Computed values

Within r2SCAN meta-GGA, BeSr2Si2O7 in P-42_1m, no. 113 is found to have a theoretical density of 3.90 g/cm^3, an energy above the convex hull of competing phases of 1 meV/atom and a cohesion energy of 6.25 eV per atom.